Crystal, Space group, Case, Theory, Remark, Surface energy [J/m²], experiment
monoclinic CaO6V2, No. 12, "(110) slab, 13.7 Å film", GGA-PBE, doubtful: it includes the strain energy of another functional's geometry, 0.44, -
hexagonal MoN, No. 194, "(11-20) slab, 5.7 Å film", GGA-PBE, -, 2.20, -
orthorhombic Hg2SSe, No. 26, "(110) slab, 11.0 Å film", PET-MAD-S 1.6 (machine-learned potential), -, 0.18, -
fluorite-type Al2Pt, -, "(111) slab, 17.0 Å film", GGA-PBEsol, -, 1.31, -
monoclinic KSb2, No. 12, "(010) slab, 6.3 Å film", GGA-PBE, -, 0.26, -
hexagonal MoN2Zr, No. 187, "(11-20) slab, 9.0 Å film", DFT-LDA, doubtful: it includes the strain energy of another functional's geometry, 2.12, -
rhombohedral AlInO3, No. 161, "(11-20) slab, 10.2 Å film", revPBE+D3(BJ), doubtful: it includes the strain energy of another functional's geometry, 1.78, -
Cr2AlAs, P21, "(100) surface, 4.7 Å film", GGA-PBE, doubtful: it includes the strain energy of another functional's geometry, 1.33, -
rutile MoO2, P42/mnm, "(001) surface, 6.3 Å film", GGA-PBEsol, -, 1.05, -
low cristobalite (O2Si), -, "(100) slab, 5.1 Å film", GGA-PBE, -, 0.62, O2Si (phase not stated): mean surface energy 0.307 J/m² (silica)
orthorhombic As2CdRbY, No. 36, "(010) slab, 22.5 Å film", PBE+rVV10L, doubtful: it includes the strain energy of another functional's geometry, 1.02, -
NaBi3, P63/mmc, "(0001) surface, 8.4 Å film", AM05, -, 0.27, -
tetragonal BaO2Sr, No. 123, "(110) slab, 13.6 Å film", GGA-PBE, -, 0.33, -
rhombohedral NiPd, No. 166, "(10-11) slab, 4.6 Å film", MEAM (force field), -, 1.57, -
WTa, Cmmm, "(100) surface, 12.8 Å film", GGA-PBEsol, -, 3.76, -
tetragonal C2TaZr, No. 123, "(110) slab, 4.6 Å film", PET-OMat-S (machine-learned potential), -, 1.52, -
orthorhombic Mg2O3Zn, No. 71, "(010) slab, 4.3 Å film", GGA-PBE, -, 0.78, -
InGaPSb, P3m1, "(11-20) surface, 8.5 Å film", PBE+D3(BJ), doubtful: it includes the strain energy of another functional's geometry, 0.41, -
orthorhombic C2Li4N3P, No. 38, "(110) slab, 4.0 Å film", MACE-MPA-0 (machine-learned potential), -, 0.23, -
SnGeO4, Cmmm, "(010) surface, 6.6 Å film", GGA-PBEsol, doubtful: it includes the strain energy of another functional's geometry, 0.99, -
orthorhombic CdTe2Zn, No. 31, "(100) slab, 6.8 Å film", r²SCAN, -, 0.25, -
tetragonal Ge3LaRh, No. 107, "(100) slab, 4.4 Å film", r²SCAN, -, 1.07, -
orthorhombic CaF4Mg, No. 65, "(010) slab, 7.1 Å film", GGA-PBEsol, doubtful: it includes the strain energy of another functional's geometry, 0.49, -
rock-salt NaCl, Fm-3m, "(110) surface, 8.1 Å film", PBE+D3(BJ), doubtful: it includes the strain energy of another functional's geometry, 0.48, NaCl (Fm-3m): surface energy 0.3 J/m² (experimental)
tetragonal Au4V, No. 87, "(110) slab, 13.6 Å film", GGA-PBEsol, -, 1.43, -
cubic Al3Ni, No. 221, "(111) slab, 11.1 Å film", MACE-MPA-0 (machine-learned potential), -, 0.67, -
alpha-P2Zn, -, "(001) slab, 9.2 Å film", PW91, doubtful: it includes the strain energy of another functional's geometry, 0.51, -
orthorhombic Al4AuCu, No. 67, "(110) slab, 8.8 Å film", r²SCAN, doubtful: it includes the strain energy of another functional's geometry, 0.91, -
TiTaCN, R3m, "(11-20) surface, 6.1 Å film", r²SCAN, -, 3.20, -
orthorhombic C3HfTa2, No. 71, "(001) slab, 4.8 Å film", PET-OMat-S (machine-learned potential), -, 3.52, -
Zr3MoN4, P-6m2, "(11-20) surface, 6.2 Å film", r²SCAN, doubtful: it includes the strain energy of another functional's geometry, 1.94, -
tetragonal BaIr2P2, No. 139, "(101) slab, 7.5 Å film", GGA-PBEsol, -, 1.00, -